Simulation summary

Calculations on a Li-for-Mg substitution complexed with a Li-for-Mg substitution in rock-salt magnesium monoxide (charge -1, spin 1/2, about C2v symmetry, nucleus: Mg with 6 O at 2.04 to 2.13 Å, 2.1 Å from the atom with the most spin, mean of 2 alike) with hybrid DFT (HSE06) (remark: HSE06, which gave the structure, may spread the hole too far; the isotropic part lacks core polarization) yield an isotropic ²⁵Mg hyperfine coupling a of 3.96 MHz and an axial ²⁵Mg hyperfine coupling b (A∥ = a + 2b) of -0.59 MHz.